Computed values

When manganese(II) aluminate spinel (Fd-3m, #227) (element: Mn) is calculated with PBEsol+U+V (U and V by linear response), the largest moment of an atom by PBEsol+U+V is 4.02 μB.